First-principles data

* Sr2Ir3Ge (space group R-3m): DFT-r2SCAN electronic density of states N(EF) with SO coupling 0.83 per eV per atom
* NiPt2Zn4 (space group R-3m): DFT-r2SCAN average Bader charge of Ni 0.07 e, average Bader charge of Pt -1.07 e, average Bader charge of Zn 0.52 e
* NaSm(SeO3)(SeO4) (space group P21/c): r2SCAN shifted to the HSE06 gap (remark: 4f levels left out) direct absorption edge (α = 1 μm⁻¹) 5.65 eV, calculated absorption onset energy minus bandgap 0.24 eV, direct absorption edge (α = 10 μm⁻¹) 6.19 eV, direct absorption coefficient at 589 nm 0.00 per μm, ideal solar cell efficiency for a 0.5 μm thick absorber with direct absorption only 0.0 %
* Sr2Pd4GaGe3 (space group P-4m2): DFT-r2SCAN real part of the dielectric constant at a wavelength of 633 nm -13, imaginary permittivity ε″ at 633 nm 11